Calculated properties

## Ta2AlC in P63/mmc, no. 194, Mo at an interstitial site
PBEsol on r2SCAN geometries results
remark: not checked against measurements
solution energy of Mo relative to bulk Mo: 2.79 eV

## bare Pt(111), N atom (in C6H18HfN3; bonded to 2 C and Hf, and to Pt of the surface) of the adsorbed product of the step Hf(NMe2)4 → Hf(NMe2)3* + NMe2*, coverage 0.94 per nm²
PBEsol ΔSCF on r2SCAN+rVV10 geometries results
remark: its lab check passed, but had no case like this; the program warned about the relaxation's electronic state; the product may have lower forms
BE(N 1s) relative to the Fermi edge with single-line experimental calibration: 398.50 eV